Computed values

monoclinic Mg3Al14O24 (Cm); r²SCAN; high-frequency dielectric constant: 2.93; ionic permittivity: 5.40; refractive index (RI): 1.71; optical birefringence: 0.010; below-bandgap Fresnel reflectance: 0.069; optical polarizability: 36.0 Å³ per formula unit